Computed values

* HInO₂ in P2₁3, Tl atom occupying an In lattice site, 1-in-8 replacement: r2SCAN meta-GGA lattice constant a 5.370 Å, mean distance from the doped site to its 6 nearest neighbours 2.283 Å, change in volume per atom 1.499 %
* Ti₃FeAl₃Si₂ in P31m, As atom occupying a Si lattice site, 1-in-6 replacement: r2SCAN meta-GGA lattice constant a 6.413 Å, lattice constant c 3.717 Å, mean distance from the doped site to its 9 nearest neighbours 2.671 Å, change in volume per atom 0.480 %
* La₅Cu₂Bi in I4/mcm, Sb atom occupying a Bi lattice site, 1-in-4 replacement: r2SCAN meta-GGA lattice constant a 8.410 Å, lattice constant c 13.51 Å, mean distance from the doped site to its 10 nearest neighbours 3.468 Å, change in volume per atom -0.523 %
* Pd₆SnBi₂ in Cm, Ge atom occupying a Sn lattice site, 1-in-4 replacement: r2SCAN meta-GGA lattice constant a 5.705 Å, lattice constant b 5.706 Å, lattice constant c 10.98 Å, mean distance from the doped site to its 12 nearest neighbours 2.791 Å, change in volume per atom -0.712 %
* Hf₃S₂SeTe₃ in Cm: r2SCAN+D3(BJ) lattice constant a 14.93 Å, lattice constant b 3.811 Å, lattice constant c 9.151 Å
* BaAlGe in P6₃/mmc, La atom occupying a Ba lattice site (site 1 of 2), 1-in-16 replacement: r2SCAN meta-GGA lattice constant a 4.346 Å, lattice constant c 20.64 Å, mean distance from the doped site to its 12 nearest neighbours 3.485 Å, change in volume per atom -1.107 %
* CdSe in Fm-3m, Li substituting for Cd, 1 in 16: r2SCAN meta-GGA lattice constant a 5.682 Å, mean distance from the doped site to its 6 nearest neighbours 2.873 Å, change in volume per atom -0.732 %
* TaNb4V2N7 in P-6m2, C substituting for N (site 2 of 4), 3.57% C: r2SCAN meta-GGA lattice constant a 2.903 Å, lattice constant c 19.65 Å, mean distance from the doped site to its 6 nearest neighbours 2.211 Å, change in volume per atom 0.175 %
* KNaPH in P3m1: HSE06 hybrid DFT lattice constant a 4.974 Å, lattice constant c 4.343 Å, density 1.679 g/cm³, mean distance to the nearest neighbour 2.183 Å, shortest distance between two atoms 1.443 Å
* ScHfIrCu in F-43m: r2SCAN meta-GGA lattice constant a 6.471 Å, density 11.74 g/cm³, mean distance to the nearest neighbour 2.802 Å, shortest distance between two atoms 2.802 Å
* RhCuAl₂ in Cmme: r2SCAN meta-GGA lattice constant a 5.075 Å, lattice constant b 8.073 Å, lattice constant c 5.144 Å, density 6.947 g/cm³, mean distance to the nearest neighbour 2.543 Å, mean distance from Rh to its 14 nearest neighbours 2.752 Å
* CaAl₄ in I4/mmm: r2SCAN meta-GGA lattice constant a 4.331 Å, lattice constant c 11.20 Å, density 2.340 g/cm³, mean distance to the nearest neighbour 2.742 Å, shortest distance between two atoms 2.549 Å; vs measured: a = 4.358, c = 11.092 Å (BaAl4 type); CaAl4 (phase not stated): density 2.33 g/cm³ (X-ray density)
* Pd6NiCu in P4/mmm, Ir substituting for Ni, 1 in 4: r2SCAN meta-GGA lattice constant a 3.849 Å, lattice constant c 7.661 Å, mean distance from the doped site to its 12 nearest neighbours 2.724 Å, change in volume per atom 0.723 %
* Sr₃NbTi₂O₉ in P-3m1, Cl atom occupying an O lattice site (next to 2 Ti), 1-in-27 replacement: r2SCAN meta-GGA lattice constant a 5.631 Å, lattice constant c 6.907 Å, mean distance from the doped site to its 2 nearest neighbours 2.362 Å, change in volume per atom 2.902 %
* Sn₂Ge₃S₂Se₃ in Cm, Li atom occupying a Ge lattice site (site 1 of 3), 1-in-9 replacement: DFT (PBEsol) lattice constant a 6.958 Å, lattice constant b 3.929 Å, lattice constant c 16.33 Å, mean distance from the doped site to its 6 nearest neighbours 2.763 Å, change in volume per atom -1.550 %
* CaTl₃ in Pm-3m: r2SCAN meta-GGA lattice constant a 4.823 Å, density 9.667 g/cm³, mean distance to the nearest neighbour 3.411 Å, shortest distance between two atoms 3.411 Å; vs measured: a = 4.796 Å (L1_2)
* ordered InAs₀.₈₇₅Sb₀.₁₂₅ in R3: r2SCAN meta-GGA lattice constant a 10.67 Å, lattice constant c 13.03 Å
* InGa7TeSe7 in P3m1, Cl substituting for Se (site 3 of 7), 1 in 21: r2SCAN+D3(BJ) lattice constant a 3.839 Å, lattice constant c 32.44 Å, mean distance from the doped site to its 3 nearest neighbours 2.576 Å, change in volume per atom 0.224 %
* Pb₆S₅Te in P-3m1, Cl atom occupying a S lattice site (site 2 of 3), 1-in-15 replacement: r2SCAN meta-GGA lattice constant a 4.293 Å, lattice constant c 21.20 Å, mean distance from the doped site to its 6 nearest neighbours 3.167 Å, change in volume per atom 0.988 %
* YV₆Sn₆ in P6/mmm, In atom occupying a Sn lattice site (6-fold site), 16.7% In substitution: r2SCAN meta-GGA lattice constant a 5.463 Å, lattice constant c 9.314 Å, mean distance from the doped site to its 6 nearest neighbours 2.816 Å, change in volume per atom 0.499 %
* NiAs-type aluminium arsenide in P6₃/mmc, Bi atom occupying an Al lattice site, 1-in-18 replacement: r2SCAN meta-GGA lattice constant a 3.782 Å, lattice constant c 6.022 Å, mean distance from the doped site to its 6 nearest neighbours 2.810 Å, change in volume per atom 3.123 %
* K2SnBr4 in C2/m: HSE06 hybrid DFT lattice constant a 14.86 Å, lattice constant b 4.359 Å, lattice constant c 9.191 Å, density 3.363 g/cm³, mean distance to the nearest neighbour 3.093 Å, β of the conventional cell 121.1 °
* ZrNbB₂ in C2, C atom occupying a B lattice site (9-fold site), 1-in-14 replacement: r2SCAN meta-GGA lattice constant a 3.404 Å, lattice constant b 9.166 Å, lattice constant c 3.167 Å, mean distance from the doped site to its 2 nearest neighbours 1.790 Å, change in volume per atom -0.809 %
* FeRh₄ZnIn₂ in P4/mmm: DFT (PBEsol) lattice constant a 4.361 Å, lattice constant c 6.170 Å